{"compound": "Tl3AsO3", "space_group": "R3m", "method": "rSCAN", "volume [Å³ per atom]": 21.0}
{"compound": "trigonal N8 Nb5 Ta3", "space_group": "P3m1", "method": "r2SCAN meta-GGA", "volume [Å³ per atom]": 10.8}
{"compound": "tetragonal B2 Ir3 Pt3 Ti2", "space_group": "P4mm", "system": "at 3 GPa", "method": "MACE-MPA-0 (machine-learned potential)", "volume [Å³ per atom]": 14.5}
{"compound": "rhombohedral B2 C1 S1", "space_group": "R3m", "system": "at 4.5 GPa", "method": "PW91", "volume [Å³ per atom]": 8.9}